Computed values

According to harmonic transition-state theory on optB88-vdW//rev-vdW-DF2, the elementary step SiClI* → SiI* + Cl* on Si-terminated MoSi$_{2}$(10$\bar{1}$1) (hexagonal phase) (remark: the same calculation in rev-vdW-DF2 missed its lab check on barriers) has a log10 of the backward rate constant in s⁻¹ (300 °C, per site at unit coverages) of 6.3. According to harmonic transition-state theory on optB88-vdW//rev-vdW-DF2, the surface reaction between Al(CH$_{3}$)$_{2}$* and MoF$_{5}$* giving Al(CH$_{3}$)$_{2}$F* and MoF$_{4}$* on molybdenum (110) (remark: the same calculation in rev-vdW-DF2 missed its lab check on barriers; a pose with a barely broken bond is lower; only an estimate, as no saddle converged) has a log10 of the backward rate constant in s⁻¹ (300 °C, per site at unit coverages) of 4.0.